Calculated properties

A Zn atom (bonded to 4 O at 1.88 to 2.21 Å) in low-density non-crystalline InGaZnO4 (mass density 5.24 g/cm³) (defect-free, quenched sample 2) was studied in r2SCAN (remark: such values missed their lab check; a learned potential made the glass; the sign means little, as η is near 1), where its ⁶⁷Zn quadrupolar coupling constant C_Q equals 31.1 MHz and its asymmetry η_Q of the quadrupole coupling tensor equals 0.98.
The etch step (*O)3SiF + HF(g) + H2O(g) → (*O)2SiF2 + *OH + H2O(g) (HF breaking the Si-O back bond, with H2O as the proton's relay) on α-cristobalite SiO2(101) with 4.9 F per nm² (1.63 nm² cell) was studied in rev-vdW-DF2//r2SCAN+rVV10 (remark: not checked against measurements), where its coadsorption energy E_coads of both reactant molecules (negative = bound) equals -0.84 eV, its ΣE(isolated products) − ΣE(isolated reactants) equals 0.20 eV, its rxn energy (sep. reactants → sep. products, best site found) equals -0.30 eV and its ΔE (separated reactants → adsorbed products) equals -0.39 eV.